Simulation summary

r²SCAN+rVV10 gives the band of the umbrella of CH3 bonded to N (mixed with the antisymmetric deformation of CH3 bonded to N; one mode per cell) at the reacting site after the step SiMe3(NMe2) → SiMe3* + NMe2* on Ru(0001), with a quarter layer of O in hcp hollows (2×2) (cell area 1.0 nm²) (remark: the product may have lower forms) a relative weight of the specified vibration in the band of 75 %. r²SCAN+rVV10 gives the band of the skeletal bend at C bonded to three C and N (mixed with the rock of CH3 bonded to C; the highest in wavenumber of 3 such; one mode per cell) at the reacting site before the step O-H* + O-SiH2(NHtBu)* → (O)2SiH2* + tBuNH2 (earlier: SiH2(NHtBu)2 binds at O-H and loses NHtBu as tBuNH2) on amorphous InGaZnO4 with 6.9 OH per nm² (1.2 nm² cell) (remark: one small patch, and a learned potential made the glass) a relative weight of the specified vibration in the band of 38 %.